Computed values

At the r²SCAN+rVV10 level, F-covered Al(100) at a coverage of 3.1 F atoms/nm², starting from the clean surface (1.27 nm² slab cell) (remark: a rebuilt layer, which a real surface needn't reach; from a provisional projection) shows an average per-bond F–Al ICOHP of introduced fluorine (coordinated by 2 Al, at least one exceeding its height by more than 0.6 Å) of -4.65 eV and an average ICOBI(F–Al) (added F bound to 2 Al, one or more of which sit over 0.6 Å above it) of 0.37.
According to r²SCAN+rVV10, the AlN(0001) surface with 3/4 ML NH2 and 1/4 ML NH3 atop Al, after substitution of F for 3.0 NH2 per nm² (1.00 nm² slab cell) (remark: from a provisional projection; the polar slab has an unscreened field) has a mean F-Al ICOHP for added F bonded to 1 Al of -7.06 eV and a ⟨ICOBI⟩(F–Al), added F, CN_Al = 1 of 0.54.
At the r²SCAN+rVV10 level, initially bare α-Al2O3(0001), after replacing 2.9 O per nm² by 2 F each (1.37 nm² cell) (remark: from a provisional projection) shows a mean F-Al ICOHP for added F bonded to 2 Al of -5.02 eV and a ⟨ICOBI⟩(F–Al), added F, CN_Al = 2 of 0.37.